{"compound": "amorphous InZnO_x (In/Zn = 1/5)", "system": "Zn atom (bonded to 4 O at 1.94 to 2.00 Å) (the lower in coupling of 2 such), quenched sample no. 3, free of defects", "method": "r2SCAN", "remark": "such values missed their lab check; a learned potential made the glass", "quadrupole coupling C_Q of ⁶⁷Zn [MHz]": -10.6, "field-gradient asymmetry η": 0.84}
{"compound": "amorphous SrTiO3 network", "system": "reaction Ti-O + H2 → Ti-H + H-O of one molecule with one Ti-O bond, at one 1.84 Å bond picked for a low product, with the attacked Ti bonded to 5 O, and the leaving O to 1 Ti and 4 Sr at angles of 89°, 95°, 105° and 159° to the bond", "method": "r2SCAN+rVV10", "remark": "not checked against measurements; a learned potential made the glass; other bonds change too; the search is unsure in glasses with a metal", "energy of the molecule beside the bond before it reacts (relative to the free gas and the empty glass) [eV]": 0.30}
{"compound": "Co", "space_group": "P63/mmc", "system": "unsupported Ø 1.52 nm nanowire with [2-1-10] axial orientation, made, 43 atoms per period", "method": "RPBE on rescaled PBEsol geometries", "remark": "a lower magnetic state may have been missed", "largest atomic magnetic moment [μB]": 1.83, "lowest atomic magnetic moment (negative if opposed to the largest) [μB]": 1.60, "net sum of the atomic magnetic moments (per 43-atom cell) [μB]": 73.67}
{"compound": "V_O–Al complex (2 Al in place of 2 Hf adjacent to the vacancy) near the HfO2/SiO2 interface (both amorphous)", "system": "distance from interface 1 into the amorphous HfO2: 1.2 Å", "method": "HSE06", "remark": "one site in one model", "net spin moment (charge state +1) [μB]": 1, "largest Hirshfeld spin of one atom, on O (charge state +1) [μB]": 0.53}
{"compound": "sapphire (Al2O3)", "system": "C atom occupying an Al lattice site adjacent to a La atom occupying an Al lattice site, charge +2, spin 1/2, about C1 symmetry, nucleus: Al with 5 O at 1.79 to 1.97 Å, 2.69 Å from the atom with the most spin", "method": "HSE06", "quadrupole coupling eQVzz/h of ²⁷Al [MHz]": 6.84, "field-gradient asymmetry η": 0.78, "net spin on the atom (in its Voronoi cell) [electrons]": -0.004, "net s spin on the atom (in its PAW sphere) [electrons]": -0.001, "net p spin on the atom (in its PAW sphere) [electrons]": -0.002, "net d spin on the atom (in its PAW sphere) [electrons]": -0.001}
{"compound": "gas-phase oxidative-addition pathway from PtCl2(CO) + GeH4 to PtH(GeH3)Cl2(CO)", "method": "ωB97X-D3(BJ)", "Hirshfeld charge on the Pt in the first reactant [e]": 0.41, "Ge-H distance (reacting bond in the second reactant) [Å]": 1.53, "Ge-H Mayer bond order (reacting bond in the second reactant)": 0.96, "Hirshfeld charge on the Ge in the second reactant [e]": 0.24}
{"compound": "3C-SiC", "space_group": "F-43m", "system": "Al atom occupying a Si lattice site adjacent to a missing C atom, 3C polytype, charge 0, spin 1/2, about Cs symmetry, nucleus: Si with 3 C at 1.86 to 1.91 Å, 3.22 Å from the atom with the most spin, mean of 2 alike", "method": "PBEsol on HSE06 geometries", "remark": "another electronic state than HSE06's; the isotropic part lacks core polarization", "isotropic ²⁹Si hyperfine coupling a [MHz]": -11.2, "axial ²⁹Si hyperfine coupling b (A∥ = a + 2b) [MHz]": -2.22}
{"compound": "polar orthorhombic (Pca21) HfO2 with La on 12.5% of the cation sites and compensating vacancies on 3.12% of the O sites, with the dopants filling adjacent cation planes in turn, normal to the polar phase's a axis", "system": "stress-free, Hf28La4O62 cell, single domain, axis 1 the long one and 3 along the polarization as counted from fluorite", "method": "r2SCAN", "remark": "not checked against measurements", "elastic constant C11 [GPa]": 341, "elastic constant C22 [GPa]": 372, "elastic constant C33 [GPa]": 370, "elastic constant C23 [GPa]": 130, "elastic constant C13 [GPa]": 113, "elastic constant C12 [GPa]": 140}
{"compound": "aqueous [Hf(C2H5O2)(OH)(H2O)6]²⁺", "system": "dodecahedral, singlet, ligand bound by 1 alcohol O, protonated at alcohol O; ligand, in any protonation state: ethylene glycol", "method": "B3LYP-D4/C-PCM with no outer waters", "bond length from Hf to the ligand's alcohol O [Å]": 1.973, "bond length from Hf to hydroxide [Å]": 2.019, "shortest bond length from Hf to water [Å]": 2.299, "longest bond length from Hf to water [Å]": 2.423}
{"compound": "CH3OH(ads) → CH2OH(ads) + H(ads) on Ru(0001) at a CH2CHCH2 precoverage of 2.9 nm⁻²", "system": "1.02 nm² of surface per periodic cell", "method": "harmonic transition-state theory on RPBE//rev-vdW-DF2", "log10 of the forward rate constant in s⁻¹ (200 °C)": -2.1, "log10 of the forward rate constant in s⁻¹ (300 °C)": 0.1, "log10 of the forward rate constant in s⁻¹ (400 °C)": 1.7, "log10 of the backward rate constant in s⁻¹ (300 °C, per site at unit coverages)": 5.8}
{"compound": "amorphous HfO2 with 6.7 OH per nm²", "system": "O atom (bonded to S, and to Hf of the surface) of intact adsorbed SO2, coverage 0.84 per nm²", "method": "r2SCAN on r2SCAN+rVV10 geometries", "remark": "one small patch, and a learned potential made the glass", "Bader charge of O (ground state) [e]": -1.33, "Bader charge of O (with the core hole, counting its charge) [e]": -0.77, "adsorbate's gain of Bader electrons with the core hole (which overstates the charge transfer)": 0.31}
{"compound": "reaction Al(C2H5)(hfac)* → Al(C2H5)* + hfac* on Al/Cu-terminated θ-CuAl2(101)", "system": "hfac: hexafluoroacetylacetonate", "method": "rev-vdW-DF2", "remark": "this method missed its lab check; the surface itself rearranges", "activation barrier from the adsorbed reactant [eV]": 1.36}